Crystal	Symmetry	Method	Result
YAG (yttrium aluminium garnet)	-	r²SCAN	mean Bader basin volume V_Bader of Y 11.8 Å3; mean Bader basin volume V_Bader of Al 3.4 Å3; mean Bader basin volume V_Bader of O 13.7 Å3
AlPtTi2	Immm, #71	r²SCAN	mean Bader basin volume V_Bader of Ti 11.1 Å3; mean Bader basin volume V_Bader of Pt 27.7 Å3; mean Bader basin volume V_Bader of Al 12.7 Å3
TaMgTeO6	P-31c, #163	r²SCAN	mean Bader basin volume V_Bader of Mg 5.3 Å3; mean Bader basin volume V_Bader of Ta 9.2 Å3; mean Bader basin volume V_Bader of Te 10.9 Å3; mean Bader basin volume V_Bader of O 13.8 Å3
Zn5Pd4Ru	Pmmm, #47	r²SCAN	mean Bader basin volume V_Bader of Ru 16.6 Å3; mean Bader basin volume V_Bader of Pd 16.5 Å3; mean Bader basin volume V_Bader of Zn 11.1 Å3